Calculated properties

[LAK] N5NbTi3Zr [I4mm]: formation energy = -1.64 eV atom⁻¹
[PBEsol] NbSe6Sr2Ti [P-3m1]: electronic density of states at the Fermi level N(EF) = 0.163 states/eV per atom